[B2GP-PLYP-D3(BJ)//ωB97X-D3(BJ)] gas-phase dissociative electron attachment e⁻ + SiF3(acac) → SiF2(acac) + F⁻, acac: acetylacetonato (remark: not checked against measurements): thermodynamic threshold (T = 0 K) = 1.71 eV
[ωB97M-V//ωB97X-D3(BJ)] gas-phase dissociative ionization e⁻ + AlH(OtBu) → Al(OtBu) + H⁺ + 2 e⁻ (remark: not checked against measurements): thermodynamic threshold (T = 0 K) = 14.73 eV
[B2GP-PLYP-D3(BJ)//ωB97X-D3(BJ)] gas-phase dissociative electron attachment e⁻ + Y(tBu)Cl2 → YCl2⁻ + tBu (remark: not checked against measurements): thermodynamic threshold (T = 0 K) = 0.96 eV
[r²SCAN-D4//ωB97X-D3(BJ)] gas-phase ion-pair formation e⁻ + AlMe(OSiMe3) → Al(OSiMe3)⁺ + CH3⁻ + e⁻ (remark: not checked against measurements): thermodynamic threshold (T = 0 K) = 9.92 eV
[PBE0-D3(BJ)//ωB97X-D3(BJ)] gas-phase dissociative electron attachment e⁻ + Ta(NtBu)(NH2) → Ta(NH2) + NtBu⁻ (remark: not checked against measurements): thermodynamic threshold (T = 0 K) = 5.60 eV
[ωB97M-V//ωB97X-D3(BJ)] O atom elimination from GeOCl upon gas-phase electron capture to leave the GeCl⁻ anion (remark: not checked against measurements): thermodynamic threshold (T = 0 K) = 2.71 eV
[ωB97M-V//ωB97X-D3(BJ)] ionizing electron–molecule collision e + As(OH) → OH + As⁺ + 2e in the gas phase (remark: not checked against measurements; an atom's spin-orbit lowering may be too small): thermodynamic threshold (T = 0 K) = 12.84 eV
[r²SCAN-D4//ωB97X-D3(BJ)] gas-phase dissociative ionization e⁻ + SiMeF2 → SiMeF + F⁺ + 2 e⁻ (remark: not checked against measurements): thermodynamic threshold (T = 0 K) = 22.99 eV